Computed values

Crystal; Symmetry; Case; Theory; Remark; Result; experiment
zinc iridium tantalum oxide (ZnIrTaO6); P42nm; at T = 600 K; r²SCAN; -; "κ_lat (a axis) 2.9 W/(m K); lattice contribution to the b-axis thermal conductivity 2.9 W/(m K); lattice thermal conductivity along [001] 2.8 W/(m K)"; -
WC-type MoN; P-6m2; at 300 K; r²SCAN; "metallic, and in good metals electrons carry most of the heat; the lattice part leaves out scattering by electrons, so may be too high"; "κL 15 W/(m K); lattice thermal conductivity κ_pure of isotopically pure material 17 W/(m K); lattice contribution to the thermal conductivity with 100 nm grains 11 W/(m K); phonon thermal diffusivity 4.7 mm²/s; CV 3.30 MJ/(m³ K); heat-capacity-weighted mean anharmonic linewidth relative to frequency (%) 3.0"; MoN (phase not stated): thermal conductivity = 16 W/(m K) (ceramic, 298 K, pressed and sintered)
strontium zinc oxide (SrZn2O3); Immm; at T = 300 K; r²SCAN; -; "κ_lat (a axis) 4.5 W/(m K); lattice contribution to the b-axis thermal conductivity 5.1 W/(m K); lattice thermal conductivity along [001] 4.2 W/(m K)"; -
PdTiTeO6; P-31c; at T = 300 K; r²SCAN; -; "κL 8.9 W/(m K); lattice thermal conductivity κ_pure of isotopically pure material 9.0 W/(m K); lattice contribution to the thermal conductivity with 100 nm grains 5.5 W/(m K); phonon thermal diffusivity 3.4 mm²/s; CV 2.61 MJ/(m³ K); heat-capacity-weighted mean anharmonic linewidth relative to frequency (%) 1.6"; -
La3O3S; R-3; at T = 300 K; r²SCAN; -; "κL 8.4 W/(m K); lattice thermal conductivity κ_pure of isotopically pure material 8.4 W/(m K); lattice contribution to the thermal conductivity with 100 nm grains 4.5 W/(m K); phonon thermal diffusivity 4.8 mm²/s; CV 1.75 MJ/(m³ K); heat-capacity-weighted mean anharmonic linewidth relative to frequency (%) 1.9"; -
vanadium iron aluminum silicide (VFe4AlSi2); R-3m; at T = 300 K; r²SCAN; -; "κ_lat (a axis) 54 W/(m K); lattice contribution to the b-axis thermal conductivity 54 W/(m K); lattice thermal conductivity along [001] 49 W/(m K)"; -
chromium zirconium tantalum oxide (CrZrTaO6); P42nm; at T = 300 K; r2SCAN+U; -; "κL 9.1 W/(m K); lattice thermal conductivity κ_pure of isotopically pure material 9.2 W/(m K); lattice contribution to the thermal conductivity with 100 nm grains 5.5 W/(m K); phonon thermal diffusivity 3.4 mm²/s; CV 2.69 MJ/(m³ K); heat-capacity-weighted mean anharmonic linewidth relative to frequency (%) 2.0"; -
RbBe2P3O10; C2/c; at 600 K; r²SCAN; -; "κL 1.6 W/(m K); lattice thermal conductivity κ_pure of isotopically pure material 1.6 W/(m K); lattice contribution to the thermal conductivity with 100 nm grains 1.5 W/(m K); phonon thermal diffusivity 0.62 mm²/s; CV 2.62 MJ/(m³ K); heat-capacity-weighted mean anharmonic linewidth relative to frequency (%) 3.8"; -